* CaPd2Bi (Pmmn): r2SCAN quadrupole coupling size (Pd) 112 MHz, highest NQR line (Pd) 33.0 MHz, field gradient Vzz (Bi) 5.26 ×10²¹ V/m², field gradient's asymmetry (Bi) 0.77, quadrupole coupling size (Bi) 53.7 MHz, highest NQR line (Bi) 8.50 MHz
* Sr4SBr6 (P42/nmc, #137): r2SCAN+rVV10 mean Bader charge (Sr) 1.59 e, mean Bader charge (S) -1.50 e, mean Bader charge (Br) -0.81 e
* GdAl (Pbcm): r2SCAN elastic constant (C44) 37.7 GPa, elastic constant (C55) 36.3 GPa, elastic constant (C66) 44.5 GPa
* Ag8TiS6 (Pna21, #33): r2SCAN gap slope with pressure -13.9 meV/GPa, computed gap slope with log volume 0.71 eV, computed least direct gap slope with log volume 1.12 eV, hydrostatic bulk modulus 51.4 GPa
* CaNi2In (Pmma, #51): r2SCAN shear modulus 39.5 GPa, Young's modulus 101 GPa, Poisson ratio 0.27, density 6.31 g/cm³, hydrostatic bulk modulus 73.3 GPa, universal anisotropy index 1.4
* YAl2B28 (P1): r2SCAN electrons per atom (filled shells, Y 4d) 1.8, band centre from the valence band top (filled shells, Y 4d) -5.28 eV, electrons per atom (filled shells, Al 3p) 1.3, band centre from the valence band top (filled shells, Al 3p) -8.33 eV, electrons per atom (filled shells, B 2p) 2.4, band centre from the valence band top (filled shells, B 2p) -5.89 eV
* HgH2S (C2/m, #12): r2SCAN+rVV10 nearest neighbours (H–S) 1.35 Å, nearest neighbours (Hg–Hg) 3.14 Å
* rhombohedral K2LiAlF6 (R-3m, #166): r2SCAN field gradient Vzz (Li) 0.065 ×10²¹ V/m², field gradient's asymmetry (Li) 0.00, quadrupole coupling size (Li) 0.063 MHz, highest NQR line (Li) 0.032 MHz
* CuMnNbS4 (Imma): r2SCAN elastic constant (C44) 40.8 GPa, elastic constant (C55) 40.2 GPa, elastic constant (C66) 20.9 GPa
* Sc2HfZrN4 (P2/m, #10): r2SCAN absorption of a small sphere in water (400 to 700 nm) 43 μm²/μm³, absorption of a small sphere in water (700 to 1350 nm) 3.0 μm²/μm³
* MgAg2Zn10 (Fmmm, #69): r2SCAN states at the Fermi level 0.25 per eV per atom
* InVO(PO4) (P-1, #2): r2SCAN+U shifted to the HSE06 gap refractive index at long wavelengths 1.98, electronic permittivity 3.94, refractive index at 589 nm 2.05, birefringence at long wavelengths 0.087, birefringence at 589 nm 0.126, Abbe number 17
* La6Si2PBr3 (C2/m): r2SCAN+rVV10 reflectance (450 nm) 30 %, reflectance (550 nm) 24 %, reflectance (633 nm) 23 %, reflectance (650 nm) 23 %
* Hf2Fe2Al (Immm, #71): r2SCAN electrons per atom (filled shells, Hf 5d) 3.1, band centre from the Fermi level (filled shells, Hf 5d) -2.15 eV, electrons per atom (filled shells, Fe 3d) 6.9, band centre from the Fermi level (filled shells, Fe 3d) -2.14 eV, electrons per atom (filled shells, Al 3p) 2.5, band centre from the Fermi level (filled shells, Al 3p) -2.98 eV
* Na5I4Br (I4/mmm, #139): r2SCAN+rVV10 mean electron effective mass 0.31 electron masses
* V5As4 (I4/m, #87): r2SCAN elastic constant (C11) 147 GPa, elastic constant (C12) 87.5 GPa, elastic constant (C13) 46.5 GPa, elastic constant (C33) 170 GPa, elastic constant (C44) 101 GPa, elastic constant (C66) 68.1 GPa